the reaction Ir(PF3)2* → Ir(PF3)* + PF3* on Al/Ir-terminated IrAl(110)
functional: RPBE//rev-vdW-DF2
remark: an earlier saddle may be higher
activation barrier from the adsorbed reactant: 1.24 eV

α-cristobalite SiO2(101) with 4.9 F per nm², reaction Si* + F* + HCOOH(g) → Si(HCOO)* + HF(g) at a top Si atom (originally bonded to 3 O and 1 F), 1.63 nm² cell
functional: ωB97M-V//r2SCAN+rVV10
remark: not checked against measurements
reaction energy of the ligand's uptake: 0.51 eV

ordered In0.125Al0.875N (space group Cm), Co substitutional on Al, atomically ordered alloy, substitution at the 4b Wyckoff site, 4 neighbouring N atoms, average site–N distance 1.89 Å
functional: DD-RSH-CAM
distance from the Co atom to its nearest neighbour, N (charge +1): 1.90 Å
displacement of the Co atom from the lattice site (charge +1): 0.06 Å
distance from the Co atom to its nearest neighbour, N (charge 0): 1.91 Å
displacement of the Co atom from the lattice site (charge 0): 0.01 Å
distance from the Co atom to its nearest neighbour, N (charge -1): 2.01 Å
displacement of the Co atom from the lattice site (charge -1): 0.02 Å

CO on Ni-terminated delta-Ni2Si(100) (axes b < a < c)
functional: rev-vdW-DF2
shortest bond from adsorbate C to surface Ni: 1.77 Å
C-O bond length within the adsorbate: 1.15 Å

amorphous SiBCN with 8% H (modelled as Si28B24N54C8H10), one CO2 molecule, at one cell's lowest site, centred 2.78 Å from the nearest atom of the undisturbed glass, closest contact O to H 2.21 Å
functional: r2SCAN+rVV10
remark: not checked against measurements; the glass is a bond-switching model; for the intact gas, which may also react with the glass
solution energy (from the free gas, negative if bound): -0.60 eV
zero-point correction to the solution energy: 0.03 eV

bcc Nb
functional: HSE06
remark: not checked against measurements
ballistic conductance per area (across the (001) plane): 1.90 ×10¹⁵ S/m²
ballistic conductance per area (across the (110) plane): 1.83 ×10¹⁵ S/m²
ballistic conductance per area (across the (111) plane): 1.84 ×10¹⁵ S/m²
ballistic conductance per area (mean over all planes): 1.86 ×10¹⁵ S/m²

bare Cu(111) surface, inhibitor layer of CF3COOH (bound by CF3COOH → C2O2F3* + ½ H2), supercell area of 1.48 nm²
functional: optB88-vdW//r2SCAN+rVV10
remark: r2SCAN+rVV10 missed its lab check on layers' densities and losses
saturation coverage (until sites run out or further molecules gain over 0.5 eV less than the first): 6.1 molecules per nm²

atomic Cl adsorbed on Ni(111)
functional: detailed balance with unit sticking on optB88-vdW//rev-vdW-DF2
remark: the same calculation in rev-vdW-DF2 missed its lab check on binding energies
log10 of the desorption rate constant in s⁻¹ (200 °C): -23.4
log10 of the desorption rate constant in s⁻¹ (300 °C): -16.8
log10 of the desorption rate constant in s⁻¹ (400 °C): -12.2

isolated Ca⁰–Xe⁰ atom pair, lowest electronic state found, relative to the separated-atom limit
functional: scalar-relativistic MP2
remark: not checked against measurements
interaction energy (0.6 Å apart): 1059.2 eV
interaction energy (0.7 Å apart): 639.5 eV
interaction energy (0.8 Å apart): 414.1 eV
interaction energy (0.9 Å apart): 282.2 eV
interaction energy (1 Å apart): 197.4 eV
interaction energy (1.1 Å apart): 138.6 eV

cleavage of bromine from surface-bound SiBr2CH3, with SiBrCH3 and Br both staying adsorbed, on NbSi2(10-12) terminated by silicon
functional: harmonic transition-state theory on rev-vdW-DF2
remark: this method missed its lab check on barriers; no saddle, as the path falls straight to the products
log10 of the forward rate constant in s⁻¹ (200 °C): 11.8
log10 of the forward rate constant in s⁻¹ (300 °C): 11.9
log10 of the forward rate constant in s⁻¹ (400 °C): 12.0
log10 of the backward rate constant in s⁻¹ (300 °C, per site at unit coverages): 8.2

magnesium- and zirconium-codoped wurtzite AlN, with 16.7% and 16.7% of cation sites occupied, respectively, film orientation (0001), -1% biaxial strain, single quasi-random Al32Mg8Zr8N48 supercell, mono-domain
functional: PBEsol
remark: not checked against measurements
piezoelectric constant e33: 2.17 C/m²
piezoelectric constant e31: -0.74 C/m²
piezoelectric constant e15: -0.40 C/m²
piezoelectric constant e31,f of a clamped film: -1.85 C/m²

amorphous gallium-zinc oxide (2:1 Ga:Zn), Zn atom (bonded to 5 O at 1.93 to 2.15 Å), quenched sample no. 2, free of defects
functional: r2SCAN with semicore states
remark: such values missed their lab check; a learned potential made the glass
quadrupole coupling C_Q of ⁶⁷Zn: 26.9 MHz

RuAl(100) slab with one Cl atom substituted at the Ru site 4.3 Å below its Al-terminated surface
functional: BEEF-vdW on rescaled rev-vdW-DF2 geometries
remark: the same calculation in rev-vdW-DF2 missed its lab check on pure metals
substitution energy (Cl taken from gaseous HCl minus ½ H2, Ru returned to solid Ru): 3.64 eV

gaseous SiH2F2, name: difluorosilane
functional: ωB97M-V//ωB97X-D3(BJ)
H 1s share of the orbital emptied by vertical ionization: 56 %
F 2p share of the orbital emptied by vertical ionization: 24 %
Si 3p share of the orbital emptied by vertical ionization: 16 %
root-mean-square radius of the orbital emptied by vertical ionization: 1.6 Å

germanium (100)-(2×1) with a single chlorine on each dimer atom, etch step (*Ge)GeCl3 + H(g) → *Ge• + GeHCl3(g) (H• breaking the last Ge-Ge back bond; once the site has reacted with 2 Cl2), cell area 1.28 nm²
functional: HSE06-D3(BJ)//r2SCAN+rVV10
remark: not checked against measurements; includes the strain of a crowded layer
adsorption energy before reaction (negative if bound): -0.02 eV
reaction energy (from the separated reactants to the separated products): -2.65 eV
reaction energy (from the separated reactants to the adsorbed products, before desorption): -3.05 eV
desorption energy of the gaseous product: 0.41 eV

bcc Mo(211) with one surface Mo vacancy per cell, surface cell area 146 Å²
functional: PBEsol + Boltzmann transport
remark: the same calculation in r2SCAN missed its lab check
diffuseness 1 - p of electron scattering (share of drift momentum lost, 0 if specular): 0.668
added resistivity times thickness per surface of a thick film (averaged over current directions): 7.44 μΩ cm nm
added resistivity times thickness per surface of a thick film (current along [1-1-1]): 6.45 μΩ cm nm
added resistivity times thickness per surface of a thick film (current along [01-1]): 8.43 μΩ cm nm
diffuse-scattering cross-section per defect: 35.1 Å²
rise in resistivity times thickness over the clean surface's, scaled to one defect per nm²: 3.91 μΩ cm nm

ScNiP (space group Pnma), r2SCAN structure, axes b < a < c
functional: PBEsol + Boltzmann transport with a constant relaxation time
remark: the same calculation in r2SCAN missed its lab check on Hall coefficients for a constant mean free path; its Fermi surface is small, so slight doping could change this greatly; the mean Hall coefficient's sign depends on the scattering that is assumed; so anisotropic that a polycrystal's value can lie far from the mean
ordinary weak-field Hall coefficient at 295 K (negative if electron-like) (field along a): -266 ×10⁻¹⁰ m³/C
ordinary weak-field Hall coefficient at 295 K (negative if electron-like) (field along b): 96.3 ×10⁻¹⁰ m³/C
ordinary weak-field Hall coefficient at 295 K (negative if electron-like) (field along c): 282 ×10⁻¹⁰ m³/C
ordinary weak-field Hall coefficient at 295 K (negative if electron-like) (averaged over directions): 37.5 ×10⁻¹⁰ m³/C

substitutional S on the Al site at the Σ7(321)[-111] symmetric tilt grain boundary in CsCl-type NiAl, GB solute coverage = 1.09 atoms nm⁻²
functional: PBEsol
remark: not checked against measurements
segregation energy from the same sort of site in bulk NiAl (negative if bound) (most stable site): -1.02 eV

clean NiSi(010) slab (Miller indices referred to the Pnma cell with b shortest), C atom (in C5H5Mg; bonded to H, 2 C and Mg; one of 5 alike) of reacted MgCp2 (split into C5H5Mg (on Ni) and C5H5 (on Ni and Si)), adsorbate coverage of 0.89 per nm²
functional: RPBE ΔSCF on r2SCAN+rVV10 geometries
remark: not checked against measurements; the thin slab distorts; the surface is metastable, as it has a lower form; other products may be lower; a charge-transfer final state, so the main line may lie higher
core-level C 1s binding-energy shift (relative to C bonded to H, 2 C and Mg in gaseous MgCp2, after adding the adsorbate-free surface's work function): -0.90 eV

TiO2/ZrO2 superlattice (rutile phase, (100) stacking), alternating 3 and 1 cation planes, zero stress, space group P2
functional: PBEsol
remark: not checked against measurements
lowest zone-center optical phonon (48-atom cell, no LO-TO splitting): 48 cm-1
highest zone-center optical phonon (48-atom cell, no LO-TO splitting): 804 cm-1

YPdGa (space group Pnma), r2SCAN structure, axes b < a < c
functional: PBEsol + Boltzmann transport with a constant relaxation time
remark: the same calculation in r2SCAN missed its lab check on Hall coefficients for a constant mean free path
ordinary weak-field Hall coefficient at 295 K (negative if electron-like) (field along a): -1.33 ×10⁻¹⁰ m³/C
ordinary weak-field Hall coefficient at 295 K (negative if electron-like) (field along b): -2.86 ×10⁻¹⁰ m³/C
ordinary weak-field Hall coefficient at 295 K (negative if electron-like) (field along c): -0.480 ×10⁻¹⁰ m³/C
ordinary weak-field Hall coefficient at 295 K (negative if electron-like) (averaged over directions): -1.55 ×10⁻¹⁰ m³/C

bare TiN(100) surface, MoCl5 adsorbed on a full inhibitor layer of HCOOH (bound by HCOOH → CHO2* + ½ H2; 5.6 per nm²), less one molecule per cell,, supercell area of 1.78 nm²
functional: r2SCAN+rVV10
remark: not checked against measurements
molecular adsorption energy (negative if bound): -2.97 eV

single gas-phase pair of neutral Li atoms, lowest-energy state found, ratio of the interatomic potential to the unscreened nuclear repulsion
functional: scalar-relativistic r2SCAN
remark: not checked against measurements
screening function (0.6 Å apart): 0.135
screening function (0.7 Å apart): 0.0994
screening function (0.8 Å apart): 0.0754
screening function (0.9 Å apart): 0.0595
screening function (1 Å apart): 0.0489
screening function (1.1 Å apart): 0.0416

gas-phase reaction Al(CH3CH(CH2)CH3)3 → Al(CH3CH(CH2)CH3)2(CH3CHCH2) + CH3
functional: r2SCAN-D4//PBE0-D3(BJ)
remark: not checked against measurements
reaction enthalpy at 298 K: 282.4 kJ/mol